Calculated properties

Task: estimate the DFT (r2SCAN) result for TaRe₂B (space group Cmcm).
Answer: compression modulus 340 GPa

Task: estimate the DFT (r2SCAN) result for Cu9Al3Ge (space group P63/m).
Answer: compression modulus 144 GPa

Q: What does r2SCAN+U give for Ba₃VO₅ (space group I4/mcm)?
A: The compression modulus is 77 GPa.

Task: estimate the DFT (r2SCAN) result for Bi₄WMoO₁₂ (space group P2₁).
Answer: compression modulus 49 GPa

Q: What does DFT (r2SCAN) give for KRuO₃ (space group Pm3̄m)?
A: The compression modulus is 188 GPa.

Q: What does DFT (r2SCAN) give for MnIn₂O₄ (space group Fd3̄m)?
A: The compression modulus is 150 GPa.

Q: What does r2SCAN+U+rVV10 give for Cu(BF₄)F (space group P2₁/c)?
A: The compression modulus is 22 GPa.

Task: estimate the DFT (r2SCAN) result for ZnGa₂SnP₄ (space group I4̄).
Answer: compression modulus 81 GPa